Calculated properties

1. the reaction CH3CHCH2* → CH3CHCH* + H* on Ru(10-15): optB88-vdW//rev-vdW-DF2 (remark: the same calculation in rev-vdW-DF2 missed its lab check) barrier height from the adsorbed reactant to the transition state 0.55 eV, transition-state energy referenced to the vapour-phase reactant -1.20 eV
2. MoP (molybdenum monophosphide) in P-6m2, #187, free-standing (0001) slab, 1.11 nm thick,, 7 atomic layers, both faces Mo-terminated, with 5.5 H atoms/nm² adsorbed in an ordered layer on the top face, 300 K, current along [1-100]: PBEsol + non-self-consistent spin-orbit coupling on rescaled r²SCAN geometries (remark: not checked against measurements) width-normalized ballistic conductance at ΔEF = -0.2 eV 9.92 G₀/nm, width-normalized ballistic conductance at ΔEF = -0.1 eV 10.2 G₀/nm, width-normalized ballistic conductance at ΔEF = +0.1 eV 8.98 G₀/nm, width-normalized ballistic conductance at ΔEF = +0.2 eV 8.38 G₀/nm
3. porous organosilicate glass (SiCOH) with two methyl groups to three Si (modelled as Si27C18O45H54), reaction Si-O + HBr → Si-Br + H-O of one molecule with one Si-O bond, at one 1.62 Å bond picked as typical, with the attacked Si bonded to 3 O and 1 C, and the leaving O to 2 Si at an angle of 141° to the bond: r²SCAN on r²SCAN+rVV10 geometries (remark: not checked against measurements; the glass is a bond-switching model) initial-state energy (molecule next to the bond) referenced to the free gas and the bare glass -0.20 eV
4. Rh self-diffusion in bulk Rh: RPBE (remark: the same calculation in r2SCAN missed its lab check) VFE of Rh 1.70 eV, E_f(Rh_i) 6.00 eV
5. pair of bare Cu(111) and, as its reference, amorphous HfO2 with 6.7 OH/nm², initial uptake of HfCl4 after the inhibitor iodoethane (100 Pa; a full layer wherever it stays), precursor at 10 Pa: transition-state theory on r²SCAN+rVV10 (no better than guessing on published processes) (remark: this method missed its lab check on sticking probabilities; first steps on ideal surfaces, not a film's selectivity; one patch of a glass that a learned potential made; the limits are for a further step that takes 1 s or no time; this approach missed its lab check on selectivity; uptake on HfO2 may be too high) lower limit of the common logarithm of the Cu(111)-to-HfO2 uptake-rate ratio at 350 °C -6.3, upper limit of log10 of the uptake rate on Cu(111) over that on HfO2 at 350 °C 0.8
6. gas-phase reaction Al(CH3)F2 → AlF2 + CH3: r²SCAN-D4//PBE0-D3(BJ) (remark: not checked against measurements) ΔrH(298 K) 330.1 kJ mol⁻¹
7. amorphous SiO2 with 4.1 OH per nm², reaction Mo(CO)6 → Mo(CO)5* + CO at a full inhibitor layer of 2,2,6,6-tetramethyl-3,5-heptanedione (enol) (bound by Hthd + OH* → C11H19O2* + H2O; 1.4 per nm²), 1.45 nm² cell: rev-vdW-DF2//r²SCAN+rVV10 (remark: not checked against measurements; an unconfirmed saddle; one patch of a glass that a learned potential made; the reference layer relaxed to a lower form; the slab has a lower form) TS energy relative to separated reactants 1.48 eV, activation energy Ea referenced to the adsorbed state 1.92 eV, change in transition-state energy on inhibition, inhibited minus uninhibited, most favourable site on each surface 0.96 eV
8. Lu/Ta co-substituted Pca2₁ HfO2 (Lu on 12.5% of cation sites, Ta on 12.5% of cation sites), stress-free, one quasi-random Hf24Lu4Ta4O64 cell, uniform polarization reversal with the polar and spacer layers swapping roles: r²SCAN+rVV10 (remark: not checked against measurements) ΔE between final and initial polarization states, E_final − E_initial, with dopants kept on their original sites -4.8 meV per formula unit, half of the polarisation reversal 2P_s along the c-axis 53.7 μC/cm2
9. beta-gallium sesquioxide, substitutional C on the O site next to substitutional C on the O site, charge -1, spin 1/2, on the O site with 3 Ga at a mean 1.87 Å and the O site with 3 Ga at a mean 1.87 Å, about C2h symmetry, nucleus: Ga with 3 O at 1.85 to 1.87 Å and 1 C at 1.99 Å, 1.99 Å from the atom with the most spin, mean of 4 alike: HSE06 hybrid DFT ⁶⁹Ga quadrupole coupling constant -21.9 MHz, quadrupole asymmetry parameter 0.56, ∫(ρ↑ − ρ↓) dV over the atom's Voronoi cell 0.067 electrons, s-orbital spin population in the atom's PAW sphere 0.029 electrons, site-projected net spin of p character (PAW sphere) 0.042 electrons, d-orbital spin population in the atom's PAW sphere 0.008 electrons
10. Pca2_1 ZrO2 (100) slab in vacuum (6 cation layers), polar axis c, 1×2 cell, bare, doped with 2 Y for Zr and 1 O vacancy per 51 Å² cell, dopants in the outermost cation layer: r²SCAN+rVV10 (remark: not checked against measurements; the doped film is only metastable) solution energy relative to bixbyite Y2O3 and monoclinic ZrO2 0.235 eV per Y, doping-induced shift of the dopant-side vacuum level relative to the far-side vacuum level -0.93 eV
11. AlN(10-10), with one F on each top Al and one H on each top N, after replacing 1.1 N per nm² by 3 F each, reaction N(surface) + 3 HF(g) → 3 F(surface) + NH3(g), 0.93 nm² cell: RPBE//r²SCAN+rVV10 (remark: not checked against measurements; a rebuilt layer, which a real surface needn't reach) average reaction energy from zero to this coverage -1.97 eV
12. cyclo[C(CH2CH3)CH2CH2CH2CH2](a) → cyclo[C(CH2CH3)CH2CH2CH2CH](a) + H(a) step on a RuAl(100) slab with Al termination: harmonic transition-state theory on RPBE//rev-vdW-DF2 log10(kf/s⁻¹) at 200 °C 3.0, log10(kf/s⁻¹) at 300 °C 4.9, log10(kf/s⁻¹) at 400 °C 6.2, log10 of the reverse reaction rate per site in s⁻¹ at unit coverages and 300 °C 6.4
13. isolated neutral Mg–Tc atom pair, lowest electronic state found, classical scattering by the repulsive part of the potential, by centre-of-mass energy: scalar-relativistic CCSD(T) (remark: not checked against measurements; less sure, as one determinant describes the pair poorly) cross section for momentum transfer at an energy of 100 eV 3.61 Å², cross section for momentum transfer at an energy of 300 eV 2.09 Å², cross section for momentum transfer at an energy of 1000 eV 1.01 Å², cross section for momentum transfer at an energy of 3000 eV 0.481 Å²
14. zincblende indium monophosphide, substitutional S on the P site, charge +1: r2SCAN meta-GGA direction-independent on-site spring constant k of sulfur 6.5 eV/Å²
15. amorphous Al2O3 on ZnO(11-20), O atom (bonded to 2 Al at 1.77 to 1.85 Å and 1 Zn at 2.09 Å; 0.8 Å into the amorphous Al2O3 from the interface) in a stack: PBEsol ΔSCF on HSE06 geometries (remark: atoms' shifts narrowly missed their lab check; one small model of the interface; includes this model's interface dipole) O 1s binding energy shift relative to the average inside the ZnO layer 0.23 eV, ΔEB(O 1s, initial state) relative to the ZnO interior mean -0.50 eV, screening contribution to the O 1s binding energy shift relative to the average in the ZnO interior 0.73 eV
16. ε-NiIn in P6/mmm, #191, r2SCAN structure: LAK + Boltzmann transport with a constant mean free path (remark: the same calculation in r2SCAN missed its lab check; so anisotropic that a polycrystal's value can lie far from the mean) low-field Hall coefficient R0 for H ∥ a at T = 295 K 1.43 ×10⁻¹⁰ m³/C, ordinary part of the weak-field Hall coefficient at 295 K for H//c (RH < 0 if electron-like) -19.1 ×10⁻¹⁰ m³/C, ordinary ⟨RH⟩ (295 K, B → 0, orientation average) -5.40 ×10⁻¹⁰ m³/C